Computed values

r²SCAN+rVV10 predicts that trigonal W3Se2Te4 [P3m1, trigonal] (ε_[1-100] = -0.8%, uniaxial) has a theoretical smallest direct gap of 0.464 eV.
LAK gives tetragonal Bi2O2Se [I4/mmm, tetragonal] (ε_[100] = +0.75%, uniaxial) a theoretical smallest direct gap of 1.644 eV.
DD-r²SCANH predicts that triclinic C7H6N4O [P-1, triclinic] has a theoretical smallest direct gap of 4.619 eV.
hybrid DFT (HSE06) gives rhombohedral ZnSnCl6 [R-3, rhombohedral] ((0001) biaxial strain, ε_∥ = +3%, ε_⊥ = 0) a theoretical smallest direct gap of 3.040 eV, an energy relative to the unstrained cell of 4.787 meV/atom and a mean in-plane stress, positive in tension of 1.267 GPa.